{"compound": "rhombohedral RbNdO2(11-20) surface", "space_group": "R-3m", "system": "3.6 Å film", "method": "DFT-PBEsol", "⟨dNN⟩ [Å]": 2.287, "film thickness (nucleus to nucleus) [Å]": 2.216, "smallest interatomic separation [Å]": 2.135}
{"compound": "Mn4CuO8", "space_group": "C2/m", "system": "(100) surface, 7.6 Å film", "method": "DFT-PBEsol", "⟨dNN⟩ [Å]": 1.840, "film thickness (nucleus to nucleus) [Å]": 6.602, "smallest interatomic separation [Å]": 1.791}
{"compound": "tetragonal YHf4Ru5(101) surface", "space_group": "P4/mmm", "system": "12.7 Å film", "method": "DFT-r2SCAN", "⟨dNN⟩ [Å]": 2.680, "film thickness (nucleus to nucleus) [Å]": 11.74, "smallest interatomic separation [Å]": 2.537}
{"compound": "Sc2AgGa", "space_group": "P4/mmm", "system": "(110) surface, 4.7 Å film", "method": "DFT-r2SCAN", "⟨dNN⟩ [Å]": 2.820, "film thickness (nucleus to nucleus) [Å]": 2.889, "smallest interatomic separation [Å]": 2.817}
{"compound": "TaWReS6", "space_group": "Cm", "system": "sheet, 1 layer", "method": "r2SCAN+D3(BJ)", "⟨dNN⟩ [Å]": 2.400, "thickness t measured between outermost atomic centres [Å]": 3.176, "lattice constant a [Å]": 3.194, "unit-cell parameter b [Å]": 16.56}
{"compound": "La2Ni2Ga", "space_group": "C2/c", "system": "(010) surface, 8.2 Å film", "method": "DFT-r2SCAN", "⟨dNN⟩ [Å]": 2.554, "film thickness (nucleus to nucleus) [Å]": 7.039, "smallest interatomic separation [Å]": 2.329}
{"compound": "ScTaS4", "space_group": "P2/m", "system": "sheet, 1 layer", "method": "HSE06+D3", "⟨dNN⟩ [Å]": 2.452, "thickness t measured between outermost atomic centres [Å]": 2.863, "lattice constant a [Å]": 3.537, "unit-cell parameter b [Å]": 6.205}
{"compound": "monoclinic Sc2Bi2Sb2Te9", "space_group": "Cm", "system": "freestanding sheet, 2 layers", "method": "r2SCAN+D3(BJ)", "⟨dNN⟩ [Å]": 2.936, "thickness t measured between outermost atomic centres [Å]": 18.10, "mean interlayer d-spacing [Å]": 10.50}
{"compound": "tetragonal ZrRhCuSi2(100) surface", "space_group": "I-4m2", "system": "5.6 Å film", "method": "DFT-r2SCAN", "⟨dNN⟩ [Å]": 2.425, "film thickness (nucleus to nucleus) [Å]": 4.157, "smallest interatomic separation [Å]": 2.287}
{"compound": "KRhF6", "system": "film, in (11-20) orientation,, about 8 Å thick, with Cl for the outermost F", "method": "DFT-PBEsol", "⟨dNN⟩ [Å]": 2.077, "thickness t measured between outermost atomic centres [Å]": 7.694, "distance from a substituted site to the nearest host atom in the film [Å]": 2.222}
{"compound": "Sr8Ca", "space_group": "I4/mmm", "system": "(001) surface, 5.9 Å film", "method": "DFT-r2SCAN", "⟨dNN⟩ [Å]": 4.098, "film thickness (nucleus to nucleus) [Å]": 2.955, "smallest interatomic separation [Å]": 4.034}
{"compound": "BeCdSe2", "space_group": "Pna21", "system": "(010) surface, 11.9 Å film", "method": "DFT-HSE06", "⟨dNN⟩ [Å]": 2.300, "film thickness (nucleus to nucleus) [Å]": 10.70, "smallest interatomic separation [Å]": 2.130}